Simulation summary

cubic ZrSc3Ru4 (Im-3m)
functional: WC
remark: doubtful: it includes the strain energy of another functional's geometry
mixing energy relative to ZrRu and ScRu in the Pm-3m structure: -36.09 meV per atom

tetragonal ZrScRu2 (P4/mmm)
functional: WC
remark: doubtful: it includes the strain energy of another functional's geometry
mixing energy relative to ZrRu and ScRu in the Pm-3m structure: -57.45 meV per atom